{"compound": "peroxide center from intrinsic hole trapping (q = +2) in InGaZnO₄ quenched to the amorphous state at 3 K/ps", "system": "mean across valence-band-edge sites, ε_F at the CBM, defect-free film as reference", "method": "HISS", "remark": "a learned potential made the glass; not checked against measurements, and a related check on crystals missed", "energy of formation for charge state +2 [eV]": 4.25}
{"compound": "one Cl atom replacing one O atom in amorphous In-Ga-Zn oxide (In:Ga:Zn atomic ratio 1:1:2)", "system": "site-averaged, E_F at the CBM, relative to ½Cl₂ and ½O₂", "method": "r²SCAN", "remark": "a learned potential made the glass; not checked against measurements; some of its traps are shallow in r2SCAN, and may ionise in a larger cell", "energy of formation for charge state -1 [eV]": 3.22}
{"compound": "O vacancy that has trapped two H in amorphous In–Ga–Zn oxide of composition In:Ga:Zn = 2:1:1", "system": "site-averaged, E_F at the CBM, relative to ½O₂ and ½H₂", "method": "DD-PBE0", "remark": "a learned potential made the glass; not checked against measurements", "energy of formation for charge state +2 [eV]": 3.41, "energy of formation for charge state 0 [eV]": 3.96}
{"compound": "BOC(CH₃)(CHC(CH₃)(O))/Mo(110)", "method": "r2SCAN+rVV10//rev-vdW-DF2", "remark": "the same calculation in rev-vdW-DF2 missed its lab check; some starts fell apart, so it may be short-lived", "formation energy referenced to gas-phase BH₃, H₂O, CH₄ and H₂ [eV]": 1.98}
{"compound": "CH₃NC(CH₃)NCH/Rh(111) adsorption system", "method": "RPBE//rev-vdW-DF2", "remark": "the same calculation in rev-vdW-DF2 missed its lab check; some starts fell apart, so it may be short-lived", "energy of formation from CH₄(g), NH₃(g) and H₂(g) [eV]": 5.82}
{"compound": "one added water molecule (whole or as two hydroxyls) in amorphous Ga-Zn oxide (Ga:Zn = 1:5)", "system": "at a site beside a void where it rests at charge 0 as two hydroxyls, with O bonded to Zn at 1.94 Å, Zn at 2.01 Å, Zn at 2.36 Å, and O bonded to Zn at 2.12 Å, Zn at 2.13 Å, Zn at 2.14 Å, Fermi level at the conduction band minimum, against water vapour", "method": "HSE", "remark": "a learned potential made the glass; not checked against measurements, and a related check on crystals missed; without dispersion; one site in one model", "energy of formation for charge state 0 [eV]": -1.54}
{"compound": "SiClF on Si-terminated C54 TiSi₂(111) with 17.6 preadsorbed Si atoms per nm²", "system": "supercell area of 1.36 nm²", "method": "r2SCAN+rVV10//rev-vdW-DF2", "remark": "the same calculation in rev-vdW-DF2 missed its lab check on clean surfaces; the surface itself rearranges; the layer rearranges into a lower form than its reference; the layer has a lower arrangement that the search missed; the search may have missed a lower arrangement of the layer", "formation energy referenced to gas-phase HF, SiH₄, HCl and H₂ [eV]": -3.36, "change in adsorption energy relative to the clean surface (positive = weaker binding) [eV]": -0.87}
{"compound": "Ru(CH3CH)Cp(CO)2 adsorbed on Ru(10-11)", "method": "r2SCAN+rVV10//rev-vdW-DF2", "remark": "the same calculation in rev-vdW-DF2 missed its lab check; some starts fell apart, so it may be short-lived", "formation energy referenced to solid Ru and gas-phase CH₄, H₂O and H₂ [eV]": 8.01}
{"compound": "C₂H₅ on Si-terminated tetragonal MoSi₂(112)", "method": "RPBE//rev-vdW-DF2", "remark": "the same calculation in rev-vdW-DF2 missed its lab check", "formation energy with CH₄(g) and H₂(g) as reference states [eV]": 0.76}
{"compound": "cyclo[CCHCHCHCHCH]* on Si-terminated tetragonal WSi₂(112)", "method": "optB88-vdW//rev-vdW-DF2", "remark": "the same calculation in rev-vdW-DF2 missed its lab check", "formation energy with CH₄(g) and H₂(g) as reference states [eV]": 5.49}
{"compound": "CH₃N(CH₂)NH₂/W(110) adsorption system", "method": "r2SCAN+rVV10//rev-vdW-DF2", "remark": "the same calculation in rev-vdW-DF2 missed its lab check", "energy of formation from CH₄(g), NH₃(g) and H₂(g) [eV]": 1.45}
{"compound": "adsorbed SiBrN(CH₃)₂ on Si-terminated Mo₃Si(110)", "method": "r2SCAN+rVV10//rev-vdW-DF2", "remark": "the same calculation in rev-vdW-DF2 missed its lab check", "ΔE_form against gas-phase CH₄, NH₃, SiH₄, HBr and H₂ [eV]": -0.71}